{"compound": "orthorhombic SrCdGeS₄", "space_group": "Ama2", "method": "DFT (r2SCAN)", "atomic volume [Å^3/atom]": 24.8}
{"compound": "monoclinic Mn₃NiP₄", "space_group": "Pm", "method": "DFT (PBE)", "atomic volume [Å^3/atom]": 11.6}